{"formula": "SiH4 adsorbed on Si-terminated C54-TiSi2(111) precovered with 6.6 I per nm²", "case": "1.36 nm² cell", "xc": "rev-vdW-DF2", "remark": "the surface itself rearranges; an adsorbed state may be short-lived", "Si-H bond length of the adsorbed species [Å]": 1.49}